the Ti-terminated C49 TiSi2(010) / 8 O atoms per nm² / Si2-terminated C49 TiSi2(010) junction, listed from the bottom up, close-packed rows parallel; r²SCAN (remark: an idealized interface; a lower structure may exist); σ_Bader(O): -11.5 e/nm²
Rh/Rh via interface, fcc (001) on both sides, with 15.6 O atoms/nm² at the interface, stacking from bottom to top, close-packed rows parallel; r²SCAN (remark: an idealized interface); σ_Bader(O): -13.6 e/nm²